Simulation summary

monoclinic zirconia, magnesium-niobium pair (MgZr–NbZr), charge -2, spin 1/2, about C1 symmetry, nucleus: Zr with 7 O at 2.06 to 2.28 Å, 3.44 Å from the atom with the most spin by DD-PBE0 on HSE06 geometries (remark: hardly checked against measurements for such a metal; the isotropic part lacks core polarization) → axial hyperfine parameter b of ⁹¹Zr (defined by A∥ = a + 2b) 0.52 MHz